Si(111) with an ErSi overlayer, with segregated B
functional: r2SCAN
interface energy: 1.03 J/m²

Lu5Si3 on Si(001), with segregated Pt
functional: r²SCAN with HSE06 band edges
remark: this method failed its lab check
electron barrier: 0.23 eV
hole barrier: 0.89 eV